HSE06 on r2SCAN geometries run on amorphous Ga-Zn-O with Ga:Zn = 1:2, Zn atom (bonded to 5 O; 3.57 Å from the defect) at interstitial H (charge +1; as a hydroxyl; nearest metals Zn at 2.3 Å, Zn at 2.4 Å, Ga at 2.5 Å, Zn at 2.5 Å and Zn at 2.6 Å) (remark: such values missed their lab check; a learned potential made the glass; the sign means little, as η is near 1) finished: C_Q (e²qQ/h) of ⁶⁷Zn = 12.2 MHz
transition-state theory on r2SCAN+rVV10 run on a-Si3N4 slab terminated by NH2 (4.3 nm⁻²) and NH (4.3 nm⁻²), reaction N-H* + HfCl4 → N-HfCl3* + HCl at a full inhibitor layer of 2,2,6,6-tetramethyl-3,5-heptanedione (enol) (bound by Hthd + NH2* → C11H19O2* + NH3; 1.7 per nm²), less one molecule per cell,, 1.16 nm² surface unit cell, gas-phase pressure of 10 Pa (remark: not checked against measurements; its edge-sharing tetrahedra may be unusually reactive; one patch of a glass that a learned potential made; the reference layer relaxed to a lower form; the slab has a lower form; with estimated vibrations) finished: common logarithm of k_des in s⁻¹ for the volatile product at 250 °C = 12.2, log10 of the reactive sticking coefficient at 250 °C = 0.0
HSE06 run on α-Al2O3 (R-3c), Cl on O's site next to a vacancy of O, in its lowest form at each charge (remark: not checked against measurements) finished: relaxation volume ΔV_rel of the +1 charge state, Fermi energy at the valence band edge = 10.3 Å3, relaxation volume ΔV_rel of the +1 charge state, Fermi energy at the conduction band edge = 18.5 Å3, biaxial strain coefficient of the formation energy ((001) plane, tensile strain positive) in charge state +1, Fermi energy at the valence-band maximum = -181 meV/%, lowest slope of formation energy vs. tensile strain among defect orientations, uniaxial stress along [100], charge +1, Fermi level at the valence band maximum = -84 meV/%, formation energy change per unit tensile strain under [100] uniaxial stress, highest value over orientations, q = +1, EF at the valence band maximum = -30 meV/%
r2SCAN+rVV10 run on Ru adatom on a free-standing 1H-MoSe2 monolayer with two neighbouring V_Se2 column vacancies, top and bottom Se missing in each, saddle-point geometry for through-sheet diffusion finished: distortion energy of the sheet = 2.65 eV
harmonic transition-state theory on optB88-vdW//rev-vdW-DF2 run on *SiH3 → *SiH2 + *H over Cu(111) (remark: the same calculation in rev-vdW-DF2 missed its lab check on barriers) finished: base-10 logarithm of the forward reaction rate constant in s⁻¹ at 200 °C = 8.1, base-10 logarithm of the forward reaction rate constant in s⁻¹ at 300 °C = 8.8, base-10 logarithm of the forward reaction rate constant in s⁻¹ at 400 °C = 9.4, log10 of the reverse rate coefficient in s⁻¹ per surface site at 300 °C, for unit coverages of the reacting species = 10.8
r2SCAN run on IrAl (Pm-3m, cubic), V_Al–O complex, 4 Al and 1 Ir around O, with one Ir hop giving V_Ir + Ir_Al (remark: the real crystal is probably full of vacancies, unlike this ideal one) finished: O vibrational energy ħω (lowest of three modes, frozen host lattice) = 33 meV, ħω_2 of O in the frozen host (ω1 ≤ ω2 ≤ ω3) = 44 meV, vibrational quantum hν of O in a rigid host (stiffest of three modes) = 64 meV
r2SCAN+rVV10 run on clean Co(0001) surface, HfCl4 adsorbed on a full inhibitor layer of ethanol (bound by EtOH → C2H5O* + ½ H2; 5.4 per nm²), less one molecule per cell,, lateral cell area: 1.47 nm² (remark: it binds more strongly between the inhibitors; the reference layer relaxed to a lower form) finished: smallest separation between an Hf atom of the molecule and an H atom of an inhibitor = 2.93 angstrom, z-position of the precursor Hf relative to the top heavy atom of the undisturbed layer = 3.0 angstrom, net QTAIM (Bader) charge of the adsorbed species = -0.01 e
RPBE//r2SCAN+rVV10 run on α-cristobalite SiO2(101) with 4.9 single silanols per nm², reaction O-MoCl4* + AlMe3 → O-MoMeCl3* + AlMe2Cl (ligand swap with a co-reactant; following O-H* + MoCl5 → O-MoCl4* + HCl; the grafted Mo is bonded to one O of the surface), 1.63 nm² cell (remark: not checked against measurements; no saddle was found; the barrier from the intact adsorbed state is unknown) finished: maximum uphill energy along the full pathway through desorption, from any state to any later one = 0.00 eV
LDA run on wurtzite GaN co-doped with Mg (8.33% of cation sites) and Hf (8.33% of cation sites), (0001) film, equibiaxial strain -2%, one SQS realization, cell contents Ga40Mg4Hf4N48 (remark: not checked against measurements) finished: basal-plane static dielectric constant at fixed strain = 9.70, static relative permittivity εr along c at constant strain = 11.54
LAK on r2SCAN geometries run on amorphous In-Ga-Zn oxide (In:Ga:Zn = 1:1:2), Ga atom (bonded to 4 O; 3.84 Å from the defect) at an O vacancy (charge 0; the missing O was bonded to 1 In and 2 Zn; nearest metals In at 1.8 Å, Zn at 1.8 Å, Zn at 2.2 Å, Zn at 2.8 Å and In at 3.4 Å) (remark: such values missed their lab check; a learned potential made the glass) finished: quadrupole interaction constant C_Q of the ⁷¹Ga nucleus = -13.1 MHz
RPBE ΔSCF on r2SCAN+rVV10 geometries run on clean Mo(110) surface, C atom (bonded to 3 C and Ru; C-C 1.43 to 1.50 Å, C-Ru 2.16 Å) of intact adsorbed (2,4-dimethylpentadienyl)(ethylcyclopentadienyl)ruthenium, at a coverage of 0.89/nm² (remark: its lab check passed, but had no case like this; partly dissociated, with a bond stretched by over 18%) finished: EB(C 1s) (EF = 0, calibrated to one experimental line) = 284.52 eV
ωB97M-V//ωB97X-D3(BJ) run on gaseous Si(NMe2)2(OEt), name: bis(dimethylamido)(ethoxo)silicon finished: Si 3p AO contribution to the ionized MO (vertical ionization) = 37 %, Si 3s AO contribution to the ionized MO (vertical ionization) = 20 %, N 2p AO contribution to the ionized MO (vertical ionization) = 19 %, O 2p AO contribution to the ionized MO (vertical ionization) = 8 %, C 2p AO contribution to the ionized MO (vertical ionization) = 4 %, H 1s AO contribution to the ionized MO (vertical ionization) = 4 %